Computed values

* Ca2NiCu3Ge4 (space group P-4m2): r²SCAN average Bader volume per Ca atom 13.5 Å³, average Bader volume per Ni atom 15.2 Å³, average Bader volume per Cu atom 15.7 Å³, average Bader volume per Ge atom 20.2 Å³
* monoclinic Au3Na2Si2 (space group C2/m): r²SCAN average Bader volume per Na atom 9.0 Å³, average Bader volume per Au atom 27.2 Å³, average Bader volume per Si atom 18.0 Å³
* BaSrNi2P2 (space group P-3m1): r²SCAN average Bader volume per Ba atom 25.5 Å³, average Bader volume per Sr atom 18.3 Å³, average Bader volume per Ni atom 16.7 Å³, average Bader volume per P atom 24.1 Å³
* cubic Ca3Pd20Si6 (space group Fm-3m): r²SCAN average Bader volume per Ca atom 12.4 Å³, average Bader volume per Pd atom 18.0 Å³, average Bader volume per Si atom 9.9 Å³
* tetragonal Co2CrNi9 (space group P4/mmm): r²SCAN average Bader volume per Cr atom 9.7 Å³, average Bader volume per Co atom 10.4 Å³, average Bader volume per Ni atom 11.0 Å³
* tetragonal BaMnSb2 (space group I4/mmm): r²SCAN+rVV10 average Bader volume per Ba atom 28.4 Å³, average Bader volume per Mn atom 16.2 Å³, average Bader volume per Sb atom 38.4 Å³
* tetragonal Al2CoNb (space group P4/mmm): r²SCAN average Bader volume per Nb atom 18.2 Å³, average Bader volume per Co atom 19.9 Å³, average Bader volume per Al atom 9.0 Å³
* orthorhombic Au4Sb4Sr3 (space group Immm): r²SCAN+rVV10 average Bader volume per Sr atom 20.2 Å³, average Bader volume per Au atom 29.3 Å³, average Bader volume per Sb atom 29.8 Å³
* monoclinic H3NRb2Sn2 (space group P21/c): r²SCAN+rVV10 average Bader volume per Rb atom 31.4 Å³, average Bader volume per Sn atom 48.0 Å³, average Bader volume per N atom 20.1 Å³, average Bader volume per H atom 4.7 Å³
* monoclinic Au3Ba7Rh (space group Cm): r²SCAN average Bader volume per Ba atom 36.7 Å³, average Bader volume per Rh atom 41.5 Å³, average Bader volume per Au atom 48.2 Å³
* PtBi2Te (space group R-3m): r²SCAN+rVV10 average Bader volume per Pt atom 25.1 Å³, average Bader volume per Bi atom 24.8 Å³, average Bader volume per Te atom 34.4 Å³
* orthorhombic As2AuSr (space group Cmcm): r²SCAN average Bader volume per Sr atom 19.5 Å³, average Bader volume per Au atom 24.4 Å³, average Bader volume per As atom 25.3 Å³
* triclinic C15H9NO4 (space group P-1): r²SCAN+rVV10 average Bader volume per C atom 10.0 Å³, average Bader volume per H atom 6.1 Å³, average Bader volume per O atom 16.1 Å³, average Bader volume per N atom 7.6 Å³
* tetragonal Ca3Ni2O6 (space group I4/mmm): r²SCAN+U average Bader volume per Ca atom 11.5 Å³, average Bader volume per Ni atom 8.5 Å³, average Bader volume per O atom 13.0 Å³
* La2WO6 (space group Pmn21): r²SCAN average Bader volume per La atom 18.4 Å³, average Bader volume per W atom 9.0 Å³, average Bader volume per O atom 14.8 Å³
* L12 TiPd3 (space group Pm-3m): r²SCAN average Bader volume per Ti atom 9.6 Å³, average Bader volume per Pd atom 16.5 Å³